DFT-PBE gives LaPtTe (space group Pnma) a mass per unit volume of 8.74 g/cm3, an energy relative to the most stable decomposition products of 248 meV/atom, an energy of cohesion of 5.13 eV/atom and a N(EF) of 0.10 per eV per atom.
DFT (r2SCAN) gives NaMoO3 (space group R-3) a mass per unit volume of 4.42 g/cm3 and an energy of cohesion of 5.12 eV/atom.
DFT (r2SCAN) gives FeMnF6 (space group P-1) a mass per unit volume of 3.79 g/cm3, an energy relative to the most stable decomposition products of 23 meV/atom and an energy of cohesion of 4.35 eV/atom.
DFT (r2SCAN) gives Ti2FeRbO6 (space group P2/m) a mass per unit volume of 3.97 g/cm3, an energy relative to the most stable decomposition products of 120 meV/atom and an energy of cohesion of 5.81 eV/atom.
DFT-PBE predicts that CaLa2As2I2 (space group R-3m) has a mass per unit volume of 4.64 g/cm3 and an energy of cohesion of 4.22 eV/atom.
r2SCAN+rVV10 predicts that HgO (space group P3112) has a mass per unit volume of 10.73 g/cm3, an energy relative to the most stable decomposition products of 35 meV/atom and an energy of cohesion of 2.21 eV/atom. Measurements on HgO (Pnma) find a density of 11.2 g/cm³ (298 K) and a cohesive energy of 400 kJ/mol (heats of formation).
DFT (r2SCAN) predicts that Ca2NiSn2 (space group C2/m) has a mass per unit volume of 5.08 g/cm3, an energy relative to the most stable decomposition products of 0 meV/atom, an energy of cohesion of 3.67 eV/atom and a N(EF) of 0.48 per eV per atom.
r2SCAN+rVV10 predicts that TaRbN2Br6 (space group I-4m2) has a mass per unit volume of 4.39 g/cm3 and an energy of cohesion of 3.83 eV/atom.
DFT-PBE gives Co2ZrSi5 (space group Cmmm) a mass per unit volume of 5.12 g/cm3, an energy relative to the most stable decomposition products of 49 meV/atom, an energy of cohesion of 5.42 eV/atom and a N(EF) of 0.35 per eV per atom.
DFT (r2SCAN) predicts that KBa2Al2F11 (space group I4/mmm) has a mass per unit volume of 3.85 g/cm3, an energy relative to the most stable decomposition products of 12 meV/atom and an energy of cohesion of 5.30 eV/atom.
DFT-PBE predicts that LaCsGeS4 (space group P2_1) has a mass per unit volume of 3.66 g/cm3, an energy relative to the most stable decomposition products of -37 meV/atom and an energy of cohesion of 4.34 eV/atom. In experiments on LaCsGeS4 (orthorhombic), the density is 3.938 g/cm³ (single crystal, 100 K, X-ray density).
r2SCAN+U predicts that ZrCdF6 (space group R-3) has a mass per unit volume of 3.80 g/cm3 and an energy relative to the most stable decomposition products of 28 meV/atom.
rev-vdW-DF2 predicts that AuK (space group I4/mmm) has a mass per unit volume of 4.14 g/cm3 and an energy relative to the most stable decomposition products of 218 meV/atom.
DFT-PBE gives GaY3I3 (space group P-31m) a mass per unit volume of 4.55 g/cm3, an energy relative to the most stable decomposition products of 44 meV/atom, an energy of cohesion of 3.75 eV/atom and a N(EF) of 0.31 per eV per atom.
DFT-PBE predicts that InY3B (space group Pm-3m) has a mass per unit volume of 5.07 g/cm3, an energy of cohesion of 4.55 eV/atom and a N(EF) of 1.12 per eV per atom.
DFT (r2SCAN) gives MoMnO4 (space group F-43m) a mass per unit volume of 2.20 g/cm3, an energy relative to the most stable decomposition products of 83 meV/atom and an energy of cohesion of 5.45 eV/atom. As measured, MoMnO4 (α, C2/m) has a density of 4.02 g/cm³.
DFT-PBE predicts that WTa2CuS6 (space group P6_322) has a mass per unit volume of 7.52 g/cm3, an energy relative to the most stable decomposition products of 35 meV/atom, an energy of cohesion of 5.53 eV/atom and a N(EF) of 0.32 per eV per atom.
DFT (r2SCAN) gives Pd3Sb (space group Pmmn) a mass per unit volume of 11.29 g/cm3, an energy relative to the most stable decomposition products of 41 meV/atom, an energy of cohesion of 4.10 eV/atom and a N(EF) of 0.54 per eV per atom.
DFT (r2SCAN) predicts that PtKF6 (space group R-3) has a mass per unit volume of 5.01 g/cm3, an energy relative to the most stable decomposition products of -55 meV/atom, an energy of cohesion of 3.41 eV/atom and a N(EF) of 0.75 per eV per atom.
DFT (r2SCAN) predicts that LuCsO2 (space group R-3m) has a mass per unit volume of 7.92 g/cm3 and an energy relative to the most stable decomposition products of -7 meV/atom. In experiments on LuCsO2 (phase not stated), the density is 7.8 g/cm³.
DFT (r2SCAN) gives BaYMn4P4 (space group P4/mmm) a mass per unit volume of 5.15 g/cm3, an energy relative to the most stable decomposition products of 97 meV/atom, an energy of cohesion of 4.23 eV/atom and a N(EF) of 0.29 per eV per atom.
DFT (r2SCAN) gives InLuLi (space group P-62m) a mass per unit volume of 7.29 g/cm3, an energy relative to the most stable decomposition products of 14 meV/atom, an energy of cohesion of 3.15 eV/atom and a N(EF) of 0.69 per eV per atom.
DFT-PBE gives K2NaMoF6 (space group Fm-3m) a mass per unit volume of 3.19 g/cm3, an energy relative to the most stable decomposition products of 6 meV/atom and an energy of cohesion of 4.24 eV/atom. In the lab, it shows a density of 3.2 g/cm³ (elpasolite, powder).
DFT (r2SCAN) gives Pb3Bi2Ge3O12 (space group P63/m) a mass per unit volume of 7.68 g/cm3, an energy relative to the most stable decomposition products of 20 meV/atom and an energy of cohesion of 4.48 eV/atom.